With r2SCAN+rVV10, we obtain for one adsorbed Mo atom at a step along the close-packed direction of Mo(110) with an alternating Mo–W edge (remark: the slab's magnetism may be an artefact; the added element's arrangement is assumed) a shortest distance to an Mo atom at the bottom of the step of 2.39 Å, an adatom Bader charge at the step's foot of -0.12 e and a size of the Hirshfeld local spin moment at the step foot of 0.01 μB.